First-principles data

ThCr2Si2-type SrCo2P2(101) surface, thickness t = 3.5 Å / PBE / net magnetization 0.34 μB per atom